First-principles data

When GeSb2Te4 [R-3m] is calculated with PBEsol, the density of states within about 0.4 eV of the Fermi energy is 0.436 states/eV per atom.

We ran r2SCAN on a V<sub>Pd</sub><sup>0</sup> center in Pd<sub>6</sub>FeMn [Fm-3m] (32-atom host supercell) and found that its density of states within about 0.4 eV of the Fermi energy is 0.638 states/eV per atom, its spin polarization P close to the Fermi level is -31.81 %, its total spin moment m<sub>s</sub> of the cell is 36.75 μ_B and its maximum local spin moment is 4.202 μ_B.

When a Hf<sub>Ta</sub> center in TaP [P-6m2] (-1.2% (0001) epitaxial strain, dopant fraction 1/18) is calculated with WC, the density of states within about 0.4 eV of the Fermi energy is 0.226 states/eV per atom.

When a Se<sub>S</sub><sup>0</sup> center (next to 3 Mo) in MoTiS<sub>2</sub>Se<sub>2</sub> [P3m1] (24-atom host supercell) is calculated with LDA, the density of states within about 0.4 eV of the Fermi energy is 0.319 states/eV per atom.

When VIr3 [I4/mmm] is calculated with r2SCAN+SOC, the density of states within about 0.4 eV of the Fermi energy is 0.738 states/eV per atom.

When a neutral Y-on-Ru antisite in YRu2Si2 [I4/mmm] (25-atom cell) is calculated with PBEsol, the density of states within about 0.4 eV of the Fermi energy is 0.547 states/eV per atom.

When W [Im-3m] is calculated with LDA, the density of states within about 0.4 eV of the Fermi energy is 0.492 states/eV per atom.

We ran PBEsol on a Si<sub>Bi</sub> center in TaBiN<sub>2</sub>S [P-6m2] (sublattice concentration 1/6) and found that its density of states within about 0.4 eV of the Fermi energy is 0.120 states/eV per atom.

We ran r2SCAN+D3(BJ) on W<sub>2</sub>NbTaSeS<sub>7</sub> [Pm] and found that its density of states within about 0.4 eV of the Fermi energy is 0.326 states/eV per atom and its ΔE<sub>mix</sub> vs. Pmm2 TaNbW<sub>2</sub>Se<sub>8</sub> and Pmm2 TaNbW<sub>2</sub>S<sub>8</sub> is -2.891 meV/atom.

When a H<sub>i</sub><sup>0</sup> center in Ga<sub>2</sub>PSb [R3m] (28-atom host supercell) is calculated with LDA, the density of states within about 0.4 eV of the Fermi energy is 0.131 states/eV per atom.

When a V<sub>Tc</sub><sup>0</sup> center in TcReO<sub>6</sub> [P4/mmm] (32-atom host supercell) is calculated with PBE (remark: doubtful), the density of states within about 0.4 eV of the Fermi energy is 0.358 states/eV per atom.

When a Bi<sub>Si</sub> center (site 3 of 5) in PbSi<sub>5</sub>Ge<sub>6</sub> [P3m1] (20% Bi doping) is calculated with SCAN, the density of states within about 0.4 eV of the Fermi energy is 0.181 states/eV per atom.